First-principles data

r2SCAN predicts that tetragonal Ba2Zn3In4Sn (#115) has a Re(ε) at 633 nm of -1.7 and an optical dielectric constant (imaginary part, 633 nm) of 23.
r2SCAN predicts that 99Ru Mössbauer spectroscopy of tetragonal Y2RuAl4Ge2 (#139) has a δ(Ru) relative to metallic Ru of -0.12 mm/s and a Mössbauer quadrupole coupling of ruthenium of 0.02 mm/s.
r2SCAN+rVV10 shifted to the HSE06 gap predicts that monoclinic CaDyCuTe3 (#11) has a n(0) of 2.87, a high-frequency dielectric constant of 8.23, a real part of the complex refractive index at 589 nm of 3.34, a long-wavelength birefringence of 0.123, a birefringence Δn at 589 nm of 0.338 and a threshold energy for direct absorption of 1 per micrometer of 1.93 eV.
r2SCAN predicts that monoclinic Y4NiCu3 (#6) has an ε_2^inter(3 eV) of 9.0 and an ε_2^inter(5 eV) of 4.9.
HSE06 gives orthorhombic NaBeVS3 (#63) a calculated band gap of 1.81 eV.
r2SCAN predicts that hexagonal Ag5Zn (#189) has an elastic constant C11 of 144 GPa, an elastic constant C12 of 93.5 GPa, an elastic constant C13 of 72.7 GPa, an elastic constant C33 of 170 GPa and an elastic constant C44 of 21.6 GPa.
r2SCAN+rVV10 gives BiCuIn4Se8 (R3m) a Re(ε) at 633 nm of 13 and an optical dielectric constant (imaginary part, 633 nm) of 5.0.
r2SCAN predicts that monoclinic Cs5IO6 (#12) has a VB1–VB2 splitting of 0.01 eV.
r2SCAN predicts that orthorhombic CoPtZn6 (#69) has a minimum cobalt–zinc bond distance d_min of 2.61 Å, a minimum platinum–zinc bond distance d_min of 2.61 Å and a shortest Zn–Zn bond length of 2.65 Å.
r2SCAN+rVV10 predicts that tetragonal AgGaTe2 (#115) has an elastic constant C11 of 76.2 GPa, an elastic constant C12 of 26.5 GPa, an elastic constant C13 of 42.1 GPa, an elastic constant C33 of 68.4 GPa, an elastic constant C44 of 20.6 GPa and an elastic constant C66 of 8.9 GPa.
r2SCAN gives FeTeSe (Pmn21) a Fe 3d electron count per atom (filled states) of 6.5, a DOS-weighted average of E − E_F over occupied Fe 3d states of -3.17 eV, a Te 5s electron count per atom (filled states) of 1.9, a DOS-weighted average of E − E_F over occupied Te 5s states of -11.75 eV, a Te 5p electron count per atom (filled states) of 4.3 and a DOS-weighted average of E − E_F over occupied Te 5p states of -3.57 eV.
r2SCAN+rVV10 shifted to the HSE06 gap gives C18H14Cl2PdS2 (P-1) a n(0) of 1.89, a high-frequency dielectric constant of 3.57, a real part of the complex refractive index at 589 nm of 1.95, a long-wavelength birefringence of 0.130, a birefringence Δn at 589 nm of 0.131 and an Abbe's number of 19.